Calculations on SrMgGe2O6 (R3) with r2SCAN yield an electron effective mass of 0.36 m_e.

Calculations on USb2O6 (C2/m) with r2SCAN+rVV10 yield an electron effective mass of 15.72 m_e.

With r2SCAN+rVV10, we obtain for Hg5Re2O10 (P21/c) an electron effective mass of 0.40 m_e.

With r2SCAN, we obtain for ThSeS (Pnma) an electron effective mass of 0.57 m_e.

Calculations on half-Heusler YAuSn with r2SCAN yield an electron effective mass of 0.39 m_e.

With r2SCAN, we obtain for GaSiSe (R-3m) an electron effective mass of 0.33 m_e.

Calculations on Sr2HgWO6 (C2/m) with r2SCAN yield an electron effective mass of 0.44 m_e.

Calculations on Pb3O2Br2 (Pnma) with r2SCAN+rVV10 yield an electron effective mass of 0.48 m_e.